Computed values

tetragonal La2Au3GaAl4 [P-4m2] was studied in r²SCAN, where its nearest neighbours (Au–Al) equals 2.52 Å, its nearest neighbours (Ga–Al) equals 2.62 Å and its nearest neighbours (La–Al) equals 3.34 Å.

Within r²SCAN, orthorhombic CaSc2Ga6 [Immm] is found to have a nearest neighbours (Ga–Ga) of 2.49 Å, a nearest neighbours (Sc–Ga) of 2.71 Å and a nearest neighbours (Ca–Ga) of 3.07 Å.